Calculated properties

formula	symmetry	experiment	theory	enthalpy of formation [eV/atom]
rock-salt AgBr	Fm-3m	formation enthalpy -99.5 kJ/mol (cubic, 293 K)	HSE06+D3	-0.43
ZrBr4	P21/c	ZrBr4 (Pa-3): formation enthalpy -760.7 kJ/mol (single crystal, 298.15 K, solution calorimetry)	r²SCAN+rVV10	-1.50
Na6ZrO5	I4mm, tetragonal	-	DFT (r2SCAN)	-2.07
α-sodium orthophosphate	P-421c, tetragonal	formation enthalpy -1917 kJ/mol, or -2.484 eV/atom (tetragonal, 298 K)	DFT (r2SCAN)	-2.37